{"formula": "Si₃N₄(0001) (beta phase) with surface concentrations of 6.0 × 10¹⁴ F/cm² and 6.0 × 10¹⁴ NH/cm²", "case": "ligand transfer F* + GeCl4 → Cl* + GeFCl3, which hands Cl to a top Si atom (originally bonded to 3 N and 1 F), surface unit cell of 1.50 nm²", "xc": "r2SCAN+rVV10", "r(Cl-Si) at the TS, bond formed [Å]": 2.36, "r(Ge-F) at the TS, bond formed [Å]": 1.91, "interatomic Ge-Cl distance in the activated complex (bond cleaved by the reaction) [Å]": 2.30, "interatomic F-Si distance in the activated complex (bond cleaved by the reaction) [Å]": 2.40, "ν_imag of the transition state (lower bound) [cm-1]": 133}